Within PBEsol, Cu<sub>3</sub>In<sub>5</sub> (Pm, no. 6) (ε<sub>biax</sub> = -1.5% in the (001) plane) is found to have a unit-cell parameter a of 5.806 Å, a b of 3.279 Å, a unit-cell edge length c of 8.287 Å, a crystal density of 8.147 g/cc, an average nearest-neighbor distance ⟨d<sub>NN</sub>⟩ of 2.613 Å and a shortest center-to-vertex distance in the Cu coordination polyhedron of 2.498 Å.
Within PBE+U, VI<sub>3</sub>O<sub>9</sub> (P6<sub>3</sub>, no. 173) is found to have a unit-cell parameter a of 9.365 Å and a unit-cell edge length c of 5.441 Å.
Within PBE+U, olivine-type CaMnGeO<sub>4</sub> is found to have a unit-cell parameter a of 11.45 Å, a b of 6.586 Å and a unit-cell edge length c of 5.164 Å.
Within PBE, CuAu-ordered InGaP2 (P-4m2) is found to have a unit-cell parameter a of 4.041 Å, a unit-cell edge length c of 5.767 Å, a crystal density of 4.346 g/cc and an average nearest-neighbor distance ⟨d<sub>NN</sub>⟩ of 2.449 Å.
Within PBE+U, FeMnBO₄ (Pnma, orthorhombic) is found to have a unit-cell parameter a of 9.654 Å, a b of 3.196 Å and a unit-cell edge length c of 9.541 Å.
Mg<sub>5</sub>Co<sub>9</sub>P<sub>7</sub> (P-6, no. 174) (uniaxially strained by +1% along [0001]) was studied in PBEsol, where its unit-cell parameter a equals 9.065 Å, its unit-cell edge length c equals 3.607 Å, its crystal density equals 5.621 g/cc, its average nearest-neighbor distance ⟨d<sub>NN</sub>⟩ equals 2.276 Å, its shortest center-to-vertex distance in the Mg coordination polyhedron equals 2.467 Å and its maximum first-shell Mg–neighbour separation r<sub>max</sub> equals 3.130 Å.
Within PBEsol, yttrium niobate (P2<sub>1</sub>, no. 4) (ε<sub>biax</sub> = -1.6% in the (100) plane) is found to have a unit-cell parameter a of 5.221 Å, a b of 5.094 Å, a unit-cell edge length c of 5.248 Å, a crystal density of 5.905 g/cc, an average nearest-neighbor distance ⟨d<sub>NN</sub>⟩ of 2.016 Å and a shortest center-to-vertex distance in the Nb coordination polyhedron of 1.936 Å. In the lab, unstrained YNbO4 (C2/c) shows a density of 5.52 g/cm³.
VSnSe<sub>4</sub> (P-3m1, no. 164) (ε<sub>biax</sub> = -3.6% in the (0001) plane) was studied in PBE+D3(BJ), where its unit-cell parameter a equals 3.517 Å, its unit-cell edge length c equals 12.10 Å, its crystal density equals 6.220 g/cc, its average nearest-neighbor distance ⟨d<sub>NN</sub>⟩ equals 2.585 Å, its shortest center-to-vertex distance in the Se coordination polyhedron equals 2.520 Å and its maximum first-shell Se–neighbour separation r<sub>max</sub> equals 2.650 Å.
Pt3PdSi4 (Pm) (-2% uniaxial strain along [100]) was studied in PBE, where its unit-cell parameter a equals 5.534 Å, its b equals 3.625 Å, its unit-cell edge length c equals 6.053 Å, its crystal density equals 10.99 g/cc, its average nearest-neighbor distance ⟨d<sub>NN</sub>⟩ equals 2.433 Å and its shortest center-to-vertex distance in the Si coordination polyhedron equals 2.423 Å.
Within PBE, CaHoFe4Ge4 (P4/mmm) is found to have a unit-cell parameter a of 3.919 Å and a unit-cell edge length c of 10.64 Å.
Within PBE, Na2Hf2O5 (P4/mmm) is found to have a unit-cell parameter a of 3.992 Å, a unit-cell edge length c of 8.115 Å, a crystal density of 6.202 g/cc and an average nearest-neighbor distance ⟨d<sub>NN</sub>⟩ of 2.172 Å.
Within r2SCAN+D3(BJ), In<sub>4</sub>Ga<sub>4</sub>SSe<sub>7</sub> (Pm, no. 6) (uniaxially strained by -2.4% along [010]) is found to have a unit-cell parameter a of 6.720 Å, a b of 3.767 Å, a unit-cell edge length c of 16.61 Å, a crystal density of 5.227 g/cc, an average nearest-neighbor distance ⟨d<sub>NN</sub>⟩ of 2.521 Å and a shortest center-to-vertex distance in the In coordination polyhedron of 2.597 Å.